Calculated properties

PBE+U run on FeCr3O7 (space group R-3) finished: calculated E_CBM − E_VBM over the mesh k-points only (may exceed the true E_g, taken as 0 if below 0.1 eV) = 0.00 eV
MACE-MPA-0 (machine-learned potential) run on tetragonal GaNaSeTe (space group P4mm, No. 99) finished: lowest Γ-point phonon frequency excluding acoustic modes (imaginary reported as negative) = -50.50 cm⁻¹
GLLB-SC run on W2SeTe3 (space group P-6m2), P3m1 order with 0% unlike pairs finished: reciprocal of the direction-averaged inverse hole effective mass = 0.586 mₑ
SevenNet-l3i5 (machine-learned potential) run on monoclinic PdCoGe₂ (space group P2₁, No. 4) finished: lowest Γ-point phonon frequency excluding acoustic modes (imaginary reported as negative) = 76.80 cm⁻¹